Computed values

At the HSE06+BSE level, tetragonal CsLi2AsO4 [I-42m, No. 121] shows an Eb^exc of the direct-exciton ground state of 1.069 eV, an E_opt (first bright exciton) of 4.265 eV and a n_BSE(589 nm) of 1.833.